{"compound": "CaMg2AsP", "space_group": "P3m1", "method": "r2SCAN + spin-orbit coupling", "energy separation between the VBM and the split-off band [eV]": 0.19, "SOC-induced valence-band spin splitting [meV]": 0.00, "valence-band linear Rashba/Dresselhaus spin-splitting coefficient [eV Å]": 0.09, "SOC-induced conduction-band spin splitting [meV]": 0.00}
{"compound": "ordered AgI0.25Br0.5Cl0.25", "space_group": "I-42m, #121", "method": "r2SCAN + spin-orbit coupling", "energy separation between the VBM and the split-off band [eV]": 0.21, "SOC-induced valence-band spin splitting [meV]": 0.00, "valence-band linear Rashba/Dresselhaus spin-splitting coefficient [eV Å]": 0.09, "SOC-induced conduction-band spin splitting [meV]": 0.00}
{"compound": "AuInI4", "space_group": "I-4", "method": "r2SCAN + spin-orbit coupling", "energy separation between the VBM and the split-off band [eV]": 0.51, "SOC-induced valence-band spin splitting [meV]": 4, "valence-band linear Rashba/Dresselhaus spin-splitting coefficient [eV Å]": 0.16, "SOC-induced conduction-band spin splitting [meV]": 5, "linear spin-splitting coefficient of the conduction band [eV Å]": 0.19}
{"compound": "ordered Mg0.5Zn0.5S", "space_group": "R3m, #160", "method": "r2SCAN + spin-orbit coupling", "energy separation between the VBM and the split-off band [eV]": 0.063, "SOC-induced valence-band spin splitting [meV]": 0.00, "SOC-induced conduction-band spin splitting [meV]": 0.00}
{"compound": "ZrAg3KS4", "space_group": "P-43m, #215", "method": "r2SCAN + spin-orbit coupling", "energy separation between the VBM and the split-off band [eV]": 0.071, "SOC-induced valence-band spin splitting [meV]": 0.00, "SOC-induced conduction-band spin splitting [meV]": 0.00}
{"compound": "SnZnCu2Se3S", "space_group": "P1, #1", "method": "r2SCAN + spin-orbit coupling", "energy separation between the VBM and the split-off band [eV]": 0.092, "SOC-induced valence-band spin splitting [meV]": 11, "valence-band linear Rashba/Dresselhaus spin-splitting coefficient [eV Å]": 0.93, "SOC-induced conduction-band spin splitting [meV]": 9, "linear spin-splitting coefficient of the conduction band [eV Å]": 0.93}
{"compound": "Cd2Mg2RbSb3", "space_group": "Pmmm, #47", "method": "r2SCAN + spin-orbit coupling", "energy separation between the VBM and the split-off band [eV]": 0.62, "SOC-induced valence-band spin splitting [meV]": 0.00, "valence-band linear Rashba/Dresselhaus spin-splitting coefficient [eV Å]": 0.00, "SOC-induced conduction-band spin splitting [meV]": 0.00, "linear spin-splitting coefficient of the conduction band [eV Å]": 0.00}
{"compound": "PtTiSi", "space_group": "F-43m, #216", "method": "r2SCAN + spin-orbit coupling", "energy separation between the VBM and the split-off band [eV]": 0.58, "SOC-induced valence-band spin splitting [meV]": 0.00, "SOC-induced conduction-band spin splitting [meV]": 0.00}
{"compound": "ZnBa2Sb2", "space_group": "Ibam, #72", "method": "r2SCAN + spin-orbit coupling", "energy separation between the VBM and the split-off band [eV]": 0.63, "SOC-induced valence-band spin splitting [meV]": 0.00, "valence-band linear Rashba/Dresselhaus spin-splitting coefficient [eV Å]": 0.00, "SOC-induced conduction-band spin splitting [meV]": 0.00, "linear spin-splitting coefficient of the conduction band [eV Å]": 0.00}
{"compound": "ordered Mg0.5Hg0.25Cd0.25Se", "space_group": "I-42m, #121", "method": "r2SCAN + spin-orbit coupling", "energy separation between the VBM and the split-off band [eV]": 0.34, "SOC-induced valence-band spin splitting [meV]": 1, "valence-band linear Rashba/Dresselhaus spin-splitting coefficient [eV Å]": 0.10, "SOC-induced conduction-band spin splitting [meV]": 0.00}
{"compound": "YLaLi2Te4", "space_group": "P2/m, #10", "method": "r2SCAN + spin-orbit coupling", "energy separation between the VBM and the split-off band [eV]": 0.85, "SOC-induced valence-band spin splitting [meV]": 0.00, "valence-band linear Rashba/Dresselhaus spin-splitting coefficient [eV Å]": 0.00, "SOC-induced conduction-band spin splitting [meV]": 0.00, "linear spin-splitting coefficient of the conduction band [eV Å]": 0.00}
{"compound": "Ca4SeS3", "space_group": "P4/mmm", "method": "r2SCAN + spin-orbit coupling", "energy separation between the VBM and the split-off band [eV]": 0.21, "SOC-induced valence-band spin splitting [meV]": 0.00, "valence-band linear Rashba/Dresselhaus spin-splitting coefficient [eV Å]": 0.00, "SOC-induced conduction-band spin splitting [meV]": 0.00, "linear spin-splitting coefficient of the conduction band [eV Å]": 0.00}
{"compound": "YLa2K3Se6", "space_group": "C2/m, #12", "method": "r2SCAN + spin-orbit coupling", "energy separation between the VBM and the split-off band [eV]": 0.38, "SOC-induced valence-band spin splitting [meV]": 0.00, "valence-band linear Rashba/Dresselhaus spin-splitting coefficient [eV Å]": 0.00, "SOC-induced conduction-band spin splitting [meV]": 0.00, "linear spin-splitting coefficient of the conduction band [eV Å]": 0.00}
{"compound": "Cs2PtF6", "space_group": "P-3m1", "method": "r2SCAN + spin-orbit coupling", "energy separation between the VBM and the split-off band [eV]": 0.68, "SOC-induced valence-band spin splitting [meV]": 0.00, "valence-band linear Rashba/Dresselhaus spin-splitting coefficient [eV Å]": 0.00, "SOC-induced conduction-band spin splitting [meV]": 0.00, "linear spin-splitting coefficient of the conduction band [eV Å]": 0.00}
{"compound": "Sr6Si2NCl", "space_group": "Fm-3m, #225", "method": "r2SCAN + spin-orbit coupling", "energy separation between the VBM and the split-off band [eV]": 0.036, "SOC-induced valence-band spin splitting [meV]": 0.00, "valence-band linear Rashba/Dresselhaus spin-splitting coefficient [eV Å]": 0.00, "SOC-induced conduction-band spin splitting [meV]": 0.00, "linear spin-splitting coefficient of the conduction band [eV Å]": 0.00}
{"compound": "K2SBr6", "space_group": "Fm-3m, #225", "method": "r2SCAN + spin-orbit coupling", "energy separation between the VBM and the split-off band [eV]": 0.28, "SOC-induced valence-band spin splitting [meV]": 0.00, "valence-band linear Rashba/Dresselhaus spin-splitting coefficient [eV Å]": 0.00, "SOC-induced conduction-band spin splitting [meV]": 0.00, "linear spin-splitting coefficient of the conduction band [eV Å]": 0.00}
{"compound": "MoCu2O4", "space_group": "Fd-3m, #227", "method": "r2SCAN + spin-orbit coupling", "energy separation between the VBM and the split-off band [eV]": 0.046, "SOC-induced valence-band spin splitting [meV]": 0.00, "valence-band linear Rashba/Dresselhaus spin-splitting coefficient [eV Å]": 0.00, "SOC-induced conduction-band spin splitting [meV]": 0.00, "linear spin-splitting coefficient of the conduction band [eV Å]": 0.00}
{"compound": "LiRa4Sb3O12", "space_group": "Im-3m", "method": "r2SCAN + spin-orbit coupling", "energy separation between the VBM and the split-off band [eV]": 0.023, "SOC-induced valence-band spin splitting [meV]": 0.00, "valence-band linear Rashba/Dresselhaus spin-splitting coefficient [eV Å]": 0.00, "SOC-induced conduction-band spin splitting [meV]": 0.00, "linear spin-splitting coefficient of the conduction band [eV Å]": 0.00}
{"compound": "tetragonal silver cadmium iodide", "space_group": "I-42m, #121", "method": "r2SCAN + spin-orbit coupling", "energy separation between the VBM and the split-off band [eV]": 0.70, "SOC-induced valence-band spin splitting [meV]": 0.00, "SOC-induced conduction-band spin splitting [meV]": 0.00}
{"compound": "K2TaSbO6", "space_group": "Fm-3m", "method": "r2SCAN + spin-orbit coupling", "energy separation between the VBM and the split-off band [eV]": 0.019, "SOC-induced valence-band spin splitting [meV]": 0.00, "valence-band linear Rashba/Dresselhaus spin-splitting coefficient [eV Å]": 0.00, "SOC-induced conduction-band spin splitting [meV]": 0.00, "linear spin-splitting coefficient of the conduction band [eV Å]": 0.00}
{"compound": "Sc2Se3 (scandium(III) selenide)", "space_group": "R-3, #148", "method": "r2SCAN + spin-orbit coupling", "energy separation between the VBM and the split-off band [eV]": 0.43, "SOC-induced valence-band spin splitting [meV]": 0.00, "valence-band linear Rashba/Dresselhaus spin-splitting coefficient [eV Å]": 0.00, "SOC-induced conduction-band spin splitting [meV]": 0.00, "linear spin-splitting coefficient of the conduction band [eV Å]": 0.00}
{"compound": "CsLi2AcSb2", "space_group": "P-3m1", "method": "r2SCAN + spin-orbit coupling", "energy separation between the VBM and the split-off band [eV]": 0.62, "SOC-induced valence-band spin splitting [meV]": 0.00, "valence-band linear Rashba/Dresselhaus spin-splitting coefficient [eV Å]": 0.00, "SOC-induced conduction-band spin splitting [meV]": 0.00, "linear spin-splitting coefficient of the conduction band [eV Å]": 0.00}
{"compound": "RhKFr2F6", "space_group": "Fm-3m, #225", "method": "r2SCAN + spin-orbit coupling", "energy separation between the VBM and the split-off band [eV]": 0.24, "SOC-induced valence-band spin splitting [meV]": 0.00, "valence-band linear Rashba/Dresselhaus spin-splitting coefficient [eV Å]": 0.00, "SOC-induced conduction-band spin splitting [meV]": 0.00, "linear spin-splitting coefficient of the conduction band [eV Å]": 0.00}
{"compound": "Cd6PdO8", "space_group": "Fm-3m", "method": "r2SCAN + spin-orbit coupling", "energy separation between the VBM and the split-off band [eV]": 0.064, "SOC-induced valence-band spin splitting [meV]": 0.00, "valence-band linear Rashba/Dresselhaus spin-splitting coefficient [eV Å]": 0.00, "SOC-induced conduction-band spin splitting [meV]": 0.00, "linear spin-splitting coefficient of the conduction band [eV Å]": 0.00}
{"compound": "GaGeSe", "space_group": "R-3m, #166", "method": "r2SCAN + spin-orbit coupling", "energy separation between the VBM and the split-off band [eV]": 0.24, "SOC-induced valence-band spin splitting [meV]": 0.00, "valence-band linear Rashba/Dresselhaus spin-splitting coefficient [eV Å]": 0.00, "SOC-induced conduction-band spin splitting [meV]": 0.00, "linear spin-splitting coefficient of the conduction band [eV Å]": 0.00}
{"compound": "ordered Sr0.75Ca0.25S", "space_group": "Cmmm, #65", "method": "r2SCAN + spin-orbit coupling", "energy separation between the VBM and the split-off band [eV]": 0.10, "SOC-induced valence-band spin splitting [meV]": 0.00, "valence-band linear Rashba/Dresselhaus spin-splitting coefficient [eV Å]": 0.00, "SOC-induced conduction-band spin splitting [meV]": 0.00, "linear spin-splitting coefficient of the conduction band [eV Å]": 0.00}
{"compound": "Be3P2", "space_group": "P42/nmc", "method": "r2SCAN + spin-orbit coupling", "energy separation between the VBM and the split-off band [eV]": 0.061, "SOC-induced valence-band spin splitting [meV]": 0.00, "valence-band linear Rashba/Dresselhaus spin-splitting coefficient [eV Å]": 0.00, "SOC-induced conduction-band spin splitting [meV]": 0.00, "linear spin-splitting coefficient of the conduction band [eV Å]": 0.00}
{"compound": "LaBa2AsO6", "space_group": "Fm-3m, #225", "method": "r2SCAN + spin-orbit coupling", "energy separation between the VBM and the split-off band [eV]": 0.018, "SOC-induced valence-band spin splitting [meV]": 0.00, "valence-band linear Rashba/Dresselhaus spin-splitting coefficient [eV Å]": 0.00, "SOC-induced conduction-band spin splitting [meV]": 0.00, "linear spin-splitting coefficient of the conduction band [eV Å]": 0.00}
{"compound": "Sc2CeNa2Se6", "space_group": "C2/m, #12", "method": "r2SCAN + spin-orbit coupling", "energy separation between the VBM and the split-off band [eV]": 0.29, "SOC-induced valence-band spin splitting [meV]": 0.00, "valence-band linear Rashba/Dresselhaus spin-splitting coefficient [eV Å]": 0.00, "SOC-induced conduction-band spin splitting [meV]": 0.00, "linear spin-splitting coefficient of the conduction band [eV Å]": 0.00}
{"compound": "chalcopyrite-ordered In0.5Ga0.5As", "method": "r2SCAN + spin-orbit coupling", "energy separation between the VBM and the split-off band [eV]": 0.33, "SOC-induced valence-band spin splitting [meV]": 0.00, "SOC-induced conduction-band spin splitting [meV]": 0.00}
{"compound": "Mg7SCl12", "space_group": "R-3, #148", "method": "r2SCAN + spin-orbit coupling", "energy separation between the VBM and the split-off band [eV]": 0.084, "SOC-induced valence-band spin splitting [meV]": 0.00, "valence-band linear Rashba/Dresselhaus spin-splitting coefficient [eV Å]": 0.00, "SOC-induced conduction-band spin splitting [meV]": 0.00, "linear spin-splitting coefficient of the conduction band [eV Å]": 0.00}
{"compound": "GaCuTeS", "space_group": "I212121, #24", "method": "r2SCAN + spin-orbit coupling", "energy separation between the VBM and the split-off band [eV]": 0.28, "SOC-induced valence-band spin splitting [meV]": 0.00, "valence-band linear Rashba/Dresselhaus spin-splitting coefficient [eV Å]": 0.12, "SOC-induced conduction-band spin splitting [meV]": 0.00, "linear spin-splitting coefficient of the conduction band [eV Å]": 0.09}